La₃Pd₂Ag in R3̄c | HSE06 | density of states within about 0.4 eV of the Fermi level 0.744 states/eV per atom
Ba3Fe2O5Te in P4/mmm | r2SCAN+rVV10 (remark: not the ground state) | density of states within about 0.4 eV of the Fermi level 0.318 states/eV per atom | spin polarisation near the Fermi level -55.94 % | largest spin moment on one atom 3.853 μB
Y₅Ge₃ in P6₃/mcm, Co-for-Ge substitution (Co_Ge), 16.7% Co | HSE06 | density of states within about 0.4 eV of the Fermi level 0.456 states/eV per atom
CaAu₂Ge₂ in I4/mmm | vdW-DF3-opt2 | density of states within about 0.4 eV of the Fermi level 0.324 states/eV per atom
La2PdAl2 in C2/m, Ni substituting for Al (4-fold site), 1 in 12 | r2SCAN+rVV10 | density of states within about 0.4 eV of the Fermi level 0.702 states/eV per atom
YB6 in Pm-3m, Sn substituting for Y, 1 in 8 | r2SCAN | density of states within about 0.4 eV of the Fermi level 0.122 states/eV per atom
RhPt in P4/nmm | PBEsol | density of states within about 0.4 eV of the Fermi level 1.482 states/eV per atom
TaNbMoRh in F4̄3m, neutral Mo-on-Ta antisite (Mo_Ta), 32-atom cell | rev-vdW-DF2 | density of states within about 0.4 eV of the Fermi level 0.888 states/eV per atom
Heusler NbCo₂Al, neutral Al-on-Nb antisite (Al_Nb), 32-atom cell | HSE06 | density of states within about 0.4 eV of the Fermi level 0.290 states/eV per atom | spin polarisation near the Fermi level 23.79 % | net spin moment of the cell 14.01 μB | largest spin moment on one atom 1.378 μB
Cr3Si-type Ti₃Pt | HSE06 | density of states within about 0.4 eV of the Fermi level 0.855 states/eV per atom
Fe₃Co₄NiB₄ in Cm | LDA | density of states within about 0.4 eV of the Fermi level 0.971 states/eV per atom | spin polarisation near the Fermi level -38.01 % | largest spin moment on one atom 2.009 μB
W3MoCrN5 in P3m1 | MS-PBEl | density of states within about 0.4 eV of the Fermi level 0.649 states/eV per atom
Sr₄SiGe₃ in Pmm2, Al-for-Ge substitution (Al_Ge) (site 1 of 3), 1 in 12 | SG4 | density of states within about 0.4 eV of the Fermi level 0.419 states/eV per atom
HfNbPtS₆ in P3m1 | rMS-RPBEl | density of states within about 0.4 eV of the Fermi level 0.236 states/eV per atom
MAX-phase Ta₂GaC, Na-for-Ta substitution (Na_Ta), 1 in 16 | r2SCAN+SOC | density of states within about 0.4 eV of the Fermi level 0.310 states/eV per atom
TiVN in P3m1, neutral vacant N site (Va_N), 27-atom cell | HSE06 | density of states within about 0.4 eV of the Fermi level 0.361 states/eV per atom
GdRu₄Sn₆ in I4̄2m | MS-B86bl | density of states within about 0.4 eV of the Fermi level 0.576 states/eV per atom | spin polarisation near the Fermi level -1.18 % | largest spin moment on one atom 6.868 μB
Zr4CuAs in P4/mcc, Au substituting for Cu, 1 in 4 | GAM | density of states within about 0.4 eV of the Fermi level 0.894 states/eV per atom
Ca₂RhPdSn₄ in Amm2 | r2SCAN | density of states within about 0.4 eV of the Fermi level 0.360 states/eV per atom
MnP-type platinum silicide, W-for-Pt substitution (W_Pt), 1 in 16 | HSE06 | density of states within about 0.4 eV of the Fermi level 0.188 states/eV per atom
Zr₅Pb₃O in P6₃/mcm | LDA | density of states within about 0.4 eV of the Fermi level 0.566 states/eV per atom
1T-tantalum disulfide, Cr-for-Ta substitution (Cr_Ta), 25% Cr | r2SCAN+rVV10+SOC | density of states within about 0.4 eV of the Fermi level 0.316 states/eV per atom | net spin moment of the cell 2.538 μB | largest spin moment on one atom 2.799 μB | largest orbital moment on one atom, in size 0.008 μB
LaYGa₂Al₂ in P3̄m1, neutral vacant Al site (Va_Al), 24-atom cell | HSEsol | density of states within about 0.4 eV of the Fermi level 0.481 states/eV per atom
Ti₄C₃N in Pm3̄m, neutral C-on-N antisite (C_N), 32-atom cell | AM05 | density of states within about 0.4 eV of the Fermi level 0.234 states/eV per atom